DFT results

HSE06 on r2SCAN geometries predicts that a Ga atom (bonded to 4 O; 2.27 Å from the defect) at interstitial H (charge -1; as a hydroxyl; nearest metals Ga at 2.3 Å, Ga at 2.4 Å, Ga at 2.7 Å, Zn at 2.7 Å and Zn at 2.7 Å) in amorphous InGaZnO4 (remark: such values missed their lab check; a learned potential made the glass; the structure isn't a minimum in HSE06; it may ionize in a larger cell; metals trap two of the electrons, and in HSE06 such forms are almost never as stable as charge +1; includes a lasting rearrangement of the glass) has a quadrupole coupling C_Q of ⁷¹Ga of -11.1 MHz. LAK on r2SCAN geometries gives a Ga atom (bonded to 4 O; 2.53 Å from the defect) at interstitial H (charge -1; as H on metal; nearest metals Ga at 1.6 Å, Zn at 1.9 Å, Ga at 2.5 Å, Zn at 3.2 Å and Zn at 3.5 Å) in amorphous indium gallium zinc oxide with an atomic ratio of In:Ga:Zn = 1:3:6 (remark: such values missed their lab check; a learned potential made the glass; usually not the lowest form at this charge) a quadrupole coupling C_Q of ⁷¹Ga of 12.6 MHz. HSE06 on r2SCAN geometries gives a Ga atom (bonded to 4 O; 3.77 Å from the defect) at interstitial H (charge -1; as a hydroxyl; nearest metals Zn at 2.5 Å, In at 2.7 Å, Ga at 2.8 Å, In at 2.8 Å and In at 3.0 Å) in amorphous indium gallium zinc oxide with an atomic ratio of In:Ga:Zn = 1:3:2 (remark: such values missed their lab check; a learned potential made the glass; metals trap two of the electrons, and in HSE06 such forms are almost never as stable as charge +1; includes a lasting rearrangement of the glass) a quadrupole coupling C_Q of ⁷¹Ga of -24.0 MHz. HSE06 on r2SCAN geometries gives a Ga atom (bonded to 4 O and 1 H; to 4 O without the defect; 1.83 Å from the defect) at interstitial H (charge -1; as H on metal; nearest metals In at 1.8 Å, Ga at 1.8 Å, Zn at 2.8 Å, Ga at 3.0 Å and In at 3.1 Å) in amorphous indium gallium zinc oxide with an atomic ratio of In:Ga:Zn = 2:3:1 (remark: such values missed their lab check; a learned potential made the glass; usually not the lowest form at this charge; the sign means little, as η is near 1) a quadrupole coupling C_Q of ⁷¹Ga of -20.1 MHz. LAK on r2SCAN geometries gives a Ga atom (bonded to 5 O at 1.86 to 2.14 Å) in amorphous indium gallium zinc oxide with an atomic ratio of In:Ga:Zn = 1:2:1 (defect-free, quenched sample 2) (remark: such values missed their lab check; a learned potential made the glass) a quadrupole coupling C_Q of ⁷¹Ga of 12.4 MHz. HSE06 on r2SCAN geometries predicts that a Ga atom (bonded to 5 O; 3.86 Å from the defect) at interstitial H (charge +1; as a hydroxyl; nearest metals Ga at 2.5 Å, In at 2.7 Å, Ga at 2.8 Å, Zn at 2.8 Å and In at 2.9 Å) in amorphous In-Ga-Zn oxide (In:Ga:Zn = 2:2:1) (remark: such values missed their lab check; a learned potential made the glass) has a quadrupole coupling C_Q of ⁷¹Ga of -4.2 MHz. HSE06 on r2SCAN geometries predicts that a Ga atom (bonded to 4 O; 3.77 Å from the defect) at an O vacancy (charge 0; the missing O was bonded to 4 Ga; nearest metals Ga at 1.4 Å, Ga at 2.0 Å, Ga at 2.1 Å, Ga at 2.2 Å and Ga at 3.4 Å) in am-Ga2O3 (remark: such values missed their lab check; a learned potential made the glass) has a quadrupole coupling C_Q of ⁷¹Ga of 19.7 MHz. r2SCAN gives a Ga atom (bonded to 4 O at 1.81 to 1.94 Å) in amorphous indium gallium zinc oxide with an atomic ratio of In:Ga:Zn = 2:1:1 (defect-free, quenched sample 3) (remark: such values missed their lab check; a learned potential made the glass) a quadrupole coupling C_Q of ⁷¹Ga of 19.7 MHz and a field-gradient asymmetry η of 0.54. HSE06 on r2SCAN geometries gives a Ga atom (bonded to 4 O at 1.81 to 1.86 Å) in amorphous indium gallium zinc oxide with an atomic ratio of In:Ga:Zn = 1:4:1 (defect-free, quenched sample 2) (remark: such values missed their lab check; a learned potential made the glass) a quadrupole coupling C_Q of ⁷¹Ga of -10.6 MHz. HSE06 on r2SCAN geometries gives a Ga atom (bonded to 4 O; 3.78 Å from the defect) at an O vacancy holding one H (charge -1; as H on metal; the missing O was bonded to 2 In and 1 Ga; nearest metals In at 1.8 Å, In at 2.1 Å, Ga at 2.1 Å, In at 3.7 Å and Ga at 3.7 Å) in a-In-Ga-O (cation ratio In:Ga = 1:1) (remark: such values missed their lab check; a learned potential made the glass; metals trap two of the electrons, and in HSE06 such forms are almost never as stable as charge +1) a quadrupole coupling C_Q of ⁷¹Ga of 22.5 MHz. LAK on r2SCAN geometries gives a Ga atom (with a share of the trapped electrons; neighbours O at 1.83, 1.87 and 1.96 Å; nearest metal Ga at 2.48 Å; 2.41 Å from the defect) at an O vacancy holding one H (charge -1; as H on metal; the missing O was bonded to 2 Ga and 1 Zn; nearest metals Ga at 1.9 Å, Zn at 1.9 Å, Ga at 2.4 Å, Zn at 3.2 Å and Ga at 3.3 Å) in amorphous Ga-Zn oxide (Ga:Zn = 1:1) (remark: such values missed their lab check; a learned potential made the glass; metals trap two of the electrons, and in HSE06 such forms are almost never as stable as charge +1) a quadrupole coupling C_Q of ⁷¹Ga of -22.8 MHz and a field-gradient asymmetry η of 0.59. HSE06 on r2SCAN geometries predicts that a Ga atom (bonded to 5 O; 2.57 Å from the defect) at interstitial H (charge +1; as a hydroxyl; nearest metals In at 2.4 Å, Ga at 2.6 Å, In at 2.7 Å, In at 2.9 Å and Ga at 3.2 Å) in a-In-Ga-O (cation ratio In:Ga = 3:1) (remark: such values missed their lab check; a learned potential made the glass) has a quadrupole coupling C_Q of ⁷¹Ga of -17.3 MHz. HSE06 on r2SCAN geometries gives a Ga atom (bonded to 4 O; 3.74 Å from the defect) at interstitial H (charge -1; as H on metal; nearest metals Ga at 1.6 Å, Zn at 2.1 Å, Ga at 2.6 Å, Zn at 2.7 Å and Ga at 3.1 Å) in amorphous In-Ga-Zn oxide (In:Ga:Zn = 1:1:2) (remark: such values missed their lab check; a learned potential made the glass; usually not the lowest form at this charge) a quadrupole coupling C_Q of ⁷¹Ga of 14.6 MHz. HSE06 on r2SCAN geometries gives a Ga atom (bonded to 5 O; 3.18 Å from the defect) at an O vacancy holding one H (charge +1; as H on metal; the missing O was bonded to 2 In and 1 Ga; nearest metals In at 2.0 Å, In at 2.4 Å, Ga at 2.4 Å, Ga at 3.2 Å and Zn at 3.5 Å) in amorphous indium gallium zinc oxide with an atomic ratio of In:Ga:Zn = 3:1:2 (remark: such values missed their lab check; a learned potential made the glass) a quadrupole coupling C_Q of ⁷¹Ga of -19.4 MHz. LAK on r2SCAN geometries predicts that a Ga atom (bonded to 4 O; 2.90 Å from the defect) at an O vacancy (charge +2; the missing O was bonded to 2 In and 1 Zn; nearest metals In at 2.3 Å, In at 2.6 Å, Zn at 2.8 Å, Ga at 2.9 Å and Ga at 3.4 Å) in amorphous In-Ga-Zn oxide (In:Ga:Zn = 3:2:1) (remark: such values missed their lab check; a learned potential made the glass) has a quadrupole coupling C_Q of ⁷¹Ga of -20.2 MHz. HSE06 on r2SCAN geometries predicts that a Ga atom (bonded to 5 O; 3.67 Å from the defect) at interstitial H (charge +1; as a hydroxyl; nearest metals Ga at 2.5 Å, In at 2.5 Å, In at 2.5 Å, Zn at 2.7 Å and In at 3.3 Å) in amorphous indium gallium zinc oxide with an atomic ratio of In:Ga:Zn = 4:1:1 (remark: such values missed their lab check; a learned potential made the glass) has a quadrupole coupling C_Q of ⁷¹Ga of -14.4 MHz.